ordered Sn0.2Si0.8C (I-4m2) was studied in DFT (PBE) (remark: without LO-TO splitting), where its highest Γ-point phonon frequency equals 868 cm^-1.

cubic perovskite CsCaBr3 (Pm-3m) was studied in DFT (PBEsol) (remark: without LO-TO splitting), where its highest Γ-point phonon frequency equals 207 cm^-1.

Within PET-OMat-S (machine-learned potential), Cd3Mg3S5Se (P3m1) (remark: without LO-TO splitting) is found to have a highest Γ-point phonon frequency of 369 cm^-1.

ordered CuIn0.5Ga0.5O2 (C2/m) (under 7.5 GPa) was studied in r2SCAN meta-GGA (remark: without LO-TO splitting), where its highest Γ-point phonon frequency equals 737 cm^-1.